DFT results

We ran r2SCAN+rVV10 on H$_{2}$ adsorbed on H-terminated Si(110), with one H on each top Si atom (coverage 0.80 per nm², intact) and found that its shortest nonbonded distance from adsorbate H to surface H is 2.72 Å and its largest change in H-H bond length on adsorption is 0.002 Å.